Calculated properties

* Hf2TaW2N5 [P3m1], on the lattice of Ti2TaW2N5: DFT-r2SCAN DOS within ~0.2 eV of E_F 0.246 states/eV per atom
* trigonal BaMn2P2 [P-3m1, #164]: DFT-PBEsol density 5.566 g/cm^3, mean nearest-neighbor separation 2.420 Å, lattice parameter a 3.761 Å, c-axis lattice parameter 7.531 Å, average nearest-neighbor distance at the 6-coordinate Ba site 3.171 Å
* monoclinic SrAsH [P21/m, #11], (010) biaxial strain, ε = +1.6%: rVV10+SOC energy difference ΔE with respect to the unstrained lattice 2.308 meV per atom, avg. in-plane stress (+ = tension) 0.998 GPa
* triclinic Rb2LuGaBrCl5 [P1, #1]: PET-OMAD-S (machine-learned potential) (remark: doubtful) formation energy per atom -1.74 eV per atom
* Ta5Cr [P-3m1]: HSE03 (remark: without LO-TO splitting) ω_max(Γ) 225 cm-1
* trigonal GaAlNP [P3m1, #156], ε = -2.25% along [11-20], all other strain components zero: DFT-HSE06 energy difference ΔE with respect to the unstrained lattice 4.875 meV per atom, uniaxial stress σ (positive in tension) -4.601 GPa
* cubic MoSi [Pm-3m, #221]: PBEsol+DMFT largest paramagnetic-state d-shell local moment at long times 0.209 Bohr magnetons, maximum short-time (τ = 0) d-shell moment 1.758 Bohr magnetons, quasiparticle mass enhancement 1.162
* monoclinic Sc2InAlN4 [P2/m, #10], ε = +3.6% along [100], all other strain components zero: DFT-r2SCAN mean nearest-neighbor separation 2.220 Å, d_min(In–first shell) 2.273 Å, maximum first-shell bond length around indium 2.308 Å
* hexagonal Rh3Al5 [P-6m2, #187]: DFT-HSE06 (remark: doubtful) DOS within ~0.2 eV of E_F 0.376 states/eV per atom
* VRhSn [F-43m], on the lattice of TaRhSn: DFT-HSE06 wavenumber of the lowest-lying optical phonon at the Brillouin zone centre (negative if imaginary) 173.7 cm-1
* rhombohedral KNa4F5 [R-3m, #166]: PET-MAD-S 1.6 (machine-learned potential) wavenumber of the lowest-lying optical phonon at the Brillouin zone centre (negative if imaginary) 81.51 cm-1
* MgLaCu2 [Fm-3m]: r2SCAN-L DOS within ~0.2 eV of E_F 0.867 states/eV per atom, Fermi-surface average of v_F 3.889 10⁵ m/s